1. CdZn [Pm-3m]: HSE06 density of states within about 0.2 eV of the Fermi level 0.313 states/eV per atom
2. TiRuPt2Si5 [P3m1], +0.75% uniaxial strain along [0001]: PBEsol density of states within about 0.2 eV of the Fermi level 0.359 states/eV per atom, energy relative to the unstrained cell 0.400 meV/atom, uniaxial stress, positive in tension 1.238 GPa